DFT results

| crystal | symmetry | case | method | result | measured |
|---|---|---|---|---|---|
| zinc hexafluorostannate (ZnSnF<sub>6</sub>) | R-3 | - | r2SCAN | density ρ 4.66 g cm⁻³; energy relative to competing phases -78 meV per atom; cohesive energy (E<sub>coh</sub>) 3.94 eV per atom | - |
| TlLaO<sub>2</sub> | P-3m1 | - | r2SCAN | density ρ 7.91 g cm⁻³; energy relative to competing phases 13 meV per atom; cohesive energy (E<sub>coh</sub>) 5.46 eV per atom | - |
| NdNiIn | P-62m | - | r2SCAN | density ρ 8.22 g cm⁻³; energy relative to competing phases 4 meV per atom; density of states at the Fermi level 0.95 per eV per atom | - |
| ferric oxychloride (FeOCl) | P-3m1 | - | r2SCAN+rVV10 | density ρ 3.72 g cm⁻³; cohesive energy (E<sub>coh</sub>) 4.35 eV per atom | FeOCl (Pmmn): density = 3.606 g/cm³ (single crystal, X-ray density) |
| LiLa<sub>2</sub>MnO<sub>6</sub> | P2<sub>1</sub>/c | - | r2SCAN+U | density ρ 6.32 g cm⁻³; energy relative to competing phases 52 meV per atom; density of states at the Fermi level 0.57 per eV per atom | - |
| K<sub>5</sub>ZnP<sub>2</sub> | R-3m | - | r2SCAN | density ρ 2.13 g cm⁻³; cohesive energy (E<sub>coh</sub>) 1.86 eV per atom; density of states at the Fermi level 0.553 per eV per atom | - |
| Ca<sub>18</sub>CrS<sub>19</sub> | P-1 | - | r2SCAN | density ρ 2.65 g cm⁻³; energy relative to competing phases 22 meV per atom; cohesive energy (E<sub>coh</sub>) 4.91 eV per atom | - |
| TlSe-type In<sub>0.5</sub>Ga<sub>0.5</sub>Se | - | - | r2SCAN+rVV10 | density ρ 5.62 g cm⁻³; energy relative to competing phases 86 meV per atom; cohesive energy (E<sub>coh</sub>) 3.35 eV per atom | - |
| K<sub>4</sub>ZnP<sub>2</sub> | R-3m | - | r2SCAN | density ρ 1.97 g cm⁻³; energy relative to competing phases -75 meV per atom; cohesive energy (E<sub>coh</sub>) 2.19 eV per atom | - |
| CaRuCdH<sub>6</sub> | F-43m | - | r2SCAN | density ρ 5.05 g cm⁻³; energy relative to competing phases -21 meV per atom; cohesive energy (E<sub>coh</sub>) 2.99 eV per atom | - |
| LiY2CI2 | P-3m1 | - | r2SCAN | density ρ 5.29 g cm⁻³; cohesive energy (E<sub>coh</sub>) 4.36 eV per atom; density of states at the Fermi level 0.352 per eV per atom | - |
| LaCu | Pm-3m | - | PBE | density ρ 6.84 g cm⁻³; cohesive energy (E<sub>coh</sub>) 4.01 eV per atom; density of states at the Fermi level 0.93 per eV per atom | - |
| Ni<sub>3</sub>SnTe<sub>2</sub> | P6<sub>3</sub>/mmc | - | r2SCAN | density ρ 8.55 g cm⁻³; energy relative to competing phases 41 meV per atom; cohesive energy (E<sub>coh</sub>) 3.82 eV per atom; density of states at the Fermi level 0.44 per eV per atom | - |
| Rh3Te2 | Cmcm | - | r2SCAN | density ρ 10.39 g cm⁻³; cohesive energy (E<sub>coh</sub>) 4.45 eV per atom; density of states at the Fermi level 0.62 per eV per atom | - |
| Rh<sub>2</sub>PtCu | R3m | - | r2SCAN | density ρ 14.08 g cm⁻³; energy relative to competing phases 73 meV per atom; cohesive energy (E<sub>coh</sub>) 5.13 eV per atom; density of states at the Fermi level 1.25 per eV per atom | - |
| CH2O2 | Pna21 | - | r2SCAN | density ρ 1.56 g cm⁻³; energy relative to competing phases 123 meV per atom; cohesive energy (E<sub>coh</sub>) 4.51 eV per atom | - |
| CsCl-type PdBe | - | - | PBE | density ρ 8.47 g cm⁻³; energy relative to competing phases -139 meV per atom; cohesive energy (E<sub>coh</sub>) 4.30 eV per atom; density of states at the Fermi level 0.34 per eV per atom | density = 8.54 g/cm³ (X-ray density) |
| Hf<sub>4</sub>Ir<sub>2</sub>Ga<sub>16</sub>H | I4mm | NSP calculation | r2SCAN | density ρ 9.84 g cm⁻³; cohesive energy (E<sub>coh</sub>) 4.16 eV per atom; density of states at the Fermi level 0.291 per eV per atom | - |
| Mn<sub>3</sub>SnC | Pm-3m | - | r2SCAN | density ρ 7.16 g cm⁻³; energy relative to competing phases -27 meV per atom; cohesive energy (E<sub>coh</sub>) 4.21 eV per atom; density of states at the Fermi level 0.77 per eV per atom | - |
| stannous oxide (SnO) | P2<sub>1</sub>3 | - | r2SCAN | density ρ 6.16 g cm⁻³; energy relative to competing phases 150 meV per atom; cohesive energy (E<sub>coh</sub>) 4.30 eV per atom | SnO (P4/nmm): cohesive energy = 4.3 eV per atom (heat of atomization of crystalline solid); SnO (tetragonal, P4/nmm): density = 6.446 g/cm³ |
| Th<sub>2</sub>SbN<sub>2</sub> | I4/mmm | - | r2SCAN | density ρ 8.94 g cm⁻³; energy relative to competing phases -28 meV per atom; cohesive energy (E<sub>coh</sub>) 6.55 eV per atom; density of states at the Fermi level 0.18 per eV per atom | density = 9.17 g/cm³ (U2N2Sb type, X-ray density) |
| beta-gallium(II) sulfide | P6<sub>3</sub>/mmc | - | optB86b-vdW | density ρ 3.86 g cm⁻³; energy relative to competing phases -89 meV per atom | density = 3910 kg/m³ |
| CoBe3Al2 | P63/mmc | - | r2SCAN | density ρ 3.75 g cm⁻³; energy relative to competing phases 75 meV per atom; cohesive energy (E<sub>coh</sub>) 4.12 eV per atom; density of states at the Fermi level 0.26 per eV per atom | - |
| VCoNi<sub>2</sub> | Ama2 | - | r2SCAN | density ρ 8.67 g cm⁻³; cohesive energy (E<sub>coh</sub>) 4.84 eV per atom; density of states at the Fermi level 0.537 per eV per atom | - |
| La<sub>3</sub>Pt<sub>2</sub> | Pm-3m | - | r2SCAN+rVV10 | density ρ 7.89 g cm⁻³; energy relative to competing phases 793 meV per atom; cohesive energy (E<sub>coh</sub>) 5.22 eV per atom; density of states at the Fermi level 1.51 per eV per atom | - |
| YHCl | R-3m | - | r2SCAN+rVV10 | density ρ 3.78 g cm⁻³; energy relative to competing phases -60 meV per atom; cohesive energy (E<sub>coh</sub>) 4.36 eV per atom; density of states at the Fermi level 0.16 per eV per atom | - |
| Ni<sub>2</sub>ZrSi | Fm-3m | - | PBE | density ρ 7.18 g cm⁻³; cohesive energy (E<sub>coh</sub>) 5.65 eV per atom; density of states at the Fermi level 0.52 per eV per atom | - |
| LuMgHfN<sub>3</sub> | Imm2 | - | r2SCAN | density ρ 9.74 g cm⁻³; energy relative to competing phases 32 meV per atom; cohesive energy (E<sub>coh</sub>) 6.24 eV per atom | - |
| rhombohedral samarium orthoaluminate | - | - | r2SCAN | density ρ 7.21 g cm⁻³; energy relative to competing phases -36 meV per atom | SmAlO3 (tetragonal): density = 7.153 g/cm³ (X-ray density, X-ray powder diffraction) |
| ZrCuAuSn | P6<sub>3</sub>mc | - | r2SCAN | density ρ 10.48 g cm⁻³; energy relative to competing phases 64 meV per atom; cohesive energy (E<sub>coh</sub>) 4.44 eV per atom; density of states at the Fermi level 0.17 per eV per atom | - |
| RhIr2Te2Se4 | C2/m | - | PBEsol | density ρ 9.66 g cm⁻³; density of states at the Fermi level 0.25 per eV per atom | - |
| K<sub>2</sub>Cu<sub>9</sub>S<sub>7</sub> | Imm2 | - | r2SCAN | density ρ 4.66 g cm⁻³; energy relative to competing phases 9 meV per atom; cohesive energy (E<sub>coh</sub>) 3.68 eV per atom; density of states at the Fermi level 0.52 per eV per atom | - |